According to r2SCAN meta-GGA, Sn in dilute solid solution in YMg<sub>2</sub>Cu<sub>9</sub> (#194) (remark: it replaces Mg) has a solution enthalpy at the solid solubility limit of 0.50 eV and a relaxation volume ΔV<sub>rel</sub> of 1.1 Å³ per solute atom.
According to r2SCAN meta-GGA, Au in dilute solid solution in δ-WN (#187) (remark: it replaces W) has a solution enthalpy at the solid solubility limit of 1.95 eV and a relaxation volume ΔV<sub>rel</sub> of 6.1 Å³ per solute atom.
At the r2SCAN meta-GGA level, Cr in dilute solid solution in SrRuO<sub>3</sub> (#140) (remark: it replaces Ru) shows a solution enthalpy at the solid solubility limit of 0.18 eV, a relaxation volume ΔV<sub>rel</sub> of -3.9 Å³ per solute atom and a solute magnetic moment of -2.2 μ_B.
According to r2SCAN meta-GGA, Fe in dilute solid solution in D03 TaW<sub>3</sub> (remark: it replaces W) has a solution enthalpy at the solid solubility limit of 0.97 eV, a relaxation volume ΔV<sub>rel</sub> of -3.1 Å³ per solute atom and a solute magnetic moment of 2.5 μ_B.
At the r2SCAN meta-GGA level, Si in dilute solid solution in Co<sub>2</sub>Al<sub>9</sub> (#14) (remark: it replaces Al) shows a solution enthalpy at the solid solubility limit of 0.21 eV and a relaxation volume ΔV<sub>rel</sub> of -3.0 Å³ per solute atom.
According to r2SCAN meta-GGA, Ga in dilute solid solution in rock-salt TiN (#225) (remark: it replaces Ti) has a solution enthalpy at the solid solubility limit of 1.75 eV and a relaxation volume ΔV<sub>rel</sub> of 0.4 Å³ per solute atom.
At the r2SCAN meta-GGA level, Te in dilute solid solution in EuZrSe<sub>3</sub> (#62) (remark: it replaces Se) shows a solution enthalpy at the solid solubility limit of 0.22 eV and a relaxation volume ΔV<sub>rel</sub> of 7.2 Å³ per solute atom.
According to r2SCAN meta-GGA, Te in dilute solid solution in CrB-type MnB (remark: it replaces Mn) has a solution enthalpy at the solid solubility limit of 7.16 eV and a relaxation volume ΔV<sub>rel</sub> of 11.5 Å³ per solute atom.
At the r2SCAN meta-GGA level, Cr in dilute solid solution in Ti<sub>3</sub>SiC<sub>2</sub> (#194) (remark: it replaces Ti) shows a solution enthalpy at the solid solubility limit of 0.72 eV, a relaxation volume ΔV<sub>rel</sub> of -4.0 Å³ per solute atom and a solute magnetic moment of 1.8 μ_B.
At the r2SCAN+rVV10 level, Cu in dilute solid solution in tiemannite (HgSe) (remark: it replaces Hg) shows a solution enthalpy at the solid solubility limit of 0.33 eV and a relaxation volume ΔV<sub>rel</sub> of -23.5 Å³ per solute atom.
At the r2SCAN meta-GGA level, Si in dilute solid solution in BaMo<sub>6</sub>S<sub>8</sub> (#148) (remark: it replaces S) shows a solution enthalpy at the solid solubility limit of 2.01 eV and a relaxation volume ΔV<sub>rel</sub> of -3.4 Å³ per solute atom.
According to r2SCAN+rVV10, Y in dilute solid solution in ordered InSb<sub>0.125</sub>As<sub>0.875</sub> (#216) (remark: it replaces In) has a solution enthalpy at the solid solubility limit of 1.56 eV and a relaxation volume ΔV<sub>rel</sub> of 11.1 Å³ per solute atom.
At the r2SCAN meta-GGA level, a dilute Ca solute on W's site in W2C (Pbcn) shows a solution enthalpy at the solid solubility limit of 1.34 eV and a relaxation volume ΔV<sub>rel</sub> of 6.3 Å³ per solute atom.
At the r2SCAN meta-GGA level, a dilute Bi solute in Ti3Sb (Pm-3n) (remark: it replaces Sb) shows a solution enthalpy at the solid solubility limit of 0.04 eV and a relaxation volume ΔV<sub>rel</sub> of 3.4 Å³ per solute atom.
According to r2SCAN+rVV10, Mn in dilute solid solution in Nb<sub>2</sub>PdS<sub>6</sub> (#12) (remark: it replaces Pd) has a solution enthalpy at the solid solubility limit of 0.56 eV, a relaxation volume ΔV<sub>rel</sub> of -0.5 Å³ per solute atom and a solute magnetic moment of 3.4 μ_B.
At the r2SCAN meta-GGA level, a dilute boron atom occupying a germanium lattice site (B<sub>Ge</sub>) in Mn<sub>2</sub>Ge (#194) shows a solution enthalpy at the solid solubility limit of 1.26 eV, a relaxation volume ΔV<sub>rel</sub> of -9.8 Å³ per solute atom and a solute magnetic moment of 0.1 μ_B.